Computed values

SG4 gives Si substituting for Cu (Si(Cu)) (site 2 of 2) in permingeatite (Cu3SbSe4) (on 1 of 24 sublattice sites) a density of states N(E) averaged over approximately E_F ± 0.4 eV of 0.409 states/eV per atom.
r2SCAN+SOC gives La4Pt3Cu (space group Pmm2) a density of states N(E) averaged over approximately E_F ± 0.4 eV of 0.753 states/eV per atom.
PBEsol gives Mn substituting for Ti (Mn(Ti)) (15-fold site) in Ti5Sn3 (space group P63/mcm) (on 1 of 20 sublattice sites) a density of states N(E) averaged over approximately E_F ± 0.4 eV of 0.899 states/eV per atom, a spin polarization near the Fermi level of 1.07 %, a net spin magnetization integrated over the cell of 3.942 μB and a largest local magnetic moment (spin contribution) of 3.478 μB.
HSE06 predicts that Ti6C3N2 (space group C2/m) has a density of states N(E) averaged over approximately E_F ± 0.4 eV of 0.274 states/eV per atom.
r2SCAN gives a neutral Pd vacancy (Vac(Pd)) (site 1 of 4) in YV2Pd9 (space group P4/mmm) (supercell size: 24 atoms) a density of states N(E) averaged over approximately E_F ± 0.4 eV of 0.789 states/eV per atom, a spin polarization near the Fermi level of 59.37 %, a net spin magnetization integrated over the cell of 5.081 μB and a largest local magnetic moment (spin contribution) of 1.509 μB.
r2SCAN gives Zr10Ga6C (space group P-31m) a density of states N(E) averaged over approximately E_F ± 0.4 eV of 0.752 states/eV per atom.
HSE06 predicts that Y5Ga2Sn (space group Fmmm) has a density of states N(E) averaged over approximately E_F ± 0.4 eV of 0.700 states/eV per atom.
PBEsol gives epsilon-dititanium nitride (space group P42/mnm) a density of states N(E) averaged over approximately E_F ± 0.4 eV of 0.504 states/eV per atom.
PBEsol gives Sb substituting for Ge (Sb(Ge)) in YTaGe (space group P4/nmm) (on 1 of 8 sublattice sites) a density of states N(E) averaged over approximately E_F ± 0.4 eV of 0.743 states/eV per atom.
HSE06 gives Si4CSn2Ge (space group Cm) a density of states N(E) averaged over approximately E_F ± 0.4 eV of 0.133 states/eV per atom.
WC gives MnFeSi4 (space group P4/mmm) a density of states N(E) averaged over approximately E_F ± 0.4 eV of 0.541 states/eV per atom, a spin polarization near the Fermi level of -6.95 % and a largest local magnetic moment (spin contribution) of 0.238 μB.
HSE06 gives Rb substituting for Ba (Rb(Ba)) in BaMg2AgGa (space group I4mm) (on 1 of 5 sublattice sites) a density of states N(E) averaged over approximately E_F ± 0.4 eV of 0.461 states/eV per atom.